Compound & Symmetry & Functional & Mean distance between the tantalum site and the 12 closest atoms [angstrom] \\
\hline
intermetallic Ta2Fe3Ni4 & C2/m & PBEsol & 2.577 \\